DFT results

Calculations on Mg4Au3As in R-3m with r2SCAN-L yield an average DOS within approximately ±0.2 eV of the Fermi level of 0.298 states/eV per atom. Calculations on the CoPt2Ni (11-20) surface in R-3m (4.0 Å slab) with HISS yield an average DOS within approximately ±0.2 eV of the Fermi level of 0.238 states/eV per atom, a spin polarization near the Fermi level of 15.52 % and a largest local magnetic moment (spin contribution) of 2.524 Bohr magnetons. With PBEsol, we obtain for the Nb2VAu2 (0 0 1) surface in I4/mmm (15.2 Å slab) an average DOS within approximately ±0.2 eV of the Fermi level of 0.818 states/eV per atom. Calculations on the (101) surface of W2Co in I4/mcm (11.1 Å film) with PBEsol yield an average DOS within approximately ±0.2 eV of the Fermi level of 1.028 states/eV per atom. With PBEsol, we obtain for the La3AgAl3Ge2 (10-10) surface in P-62m (6.3 Å slab) an average DOS within approximately ±0.2 eV of the Fermi level of 0.417 states/eV per atom. With LDA, we obtain for the Mg2NiAg (1 1 0) surface in P4/mmm (6.5 Å slab) (remark: doubtful) an average DOS within approximately ±0.2 eV of the Fermi level of 0.448 states/eV per atom. Calculations on a slab model of the (001) surface of WPd4 (thickness ~8 Å, Ag replacing the outermost Pd atoms) with LDA yield an average DOS within approximately ±0.2 eV of the Fermi level of 1.058 states/eV per atom. With HSE06, we obtain for the Mg2IrAl3 (10-10) surface in P63/mmc (4.5 Å slab) an average DOS within approximately ±0.2 eV of the Fermi level of 0.433 states/eV per atom.